r²SCAN predicts that AgYS₂ [P3m1] has a computed band gap of 2.50 eV.

HSE predicts that BaSrZr2O6 [I-42m] has a computed band gap of 5.05 eV.